DFT results

| Compound | Symmetry | Functional | Remark | Result |
|---|---|---|---|---|
| HgZnSe2 | R3m | r2SCAN+D3(BJ)-ATM | doubtful: the gap is so narrow that the bands may be crossed or inverted | theoretical energy gap 0.12 eV |
| triclinic Cu1 Ga2 Li1 S3 Se1 | P1, triclinic | r2SCAN+rVV10 | - | heat of formation -0.95 eV atom⁻¹ |
| hexagonal Cu1 La2 Si2 Zn1 | P-6m2, hexagonal | r2SCAN meta-GGA | - | theoretical energy gap 0.00 eV |
| tetragonal Bi1 Te3 | P4/mmm, tetragonal | N12-SX | - | theoretical energy gap 0.00 eV |